Computed values

At the PBE level, Na4H3F(110) surface (P4/mmm) (9.6 Å thin film) shows an electron affinity of 0.88 eV.

According to optB86b-vdW, Na3PN2O6(010) surface (Imm2) (15.7 Å thin film) has an electron affinity of 3.09 eV.